Simulation summary

Crystal & Theory & Remark & Formation energy when neutral (from fcc Al, bcc W and α-S) [eV] \\
\hline
Al on W's site beside a vacancy of S in free-standing monolayer 2H-WS2 & r²SCAN+rVV10 & not checked against measurements & 4.87 \\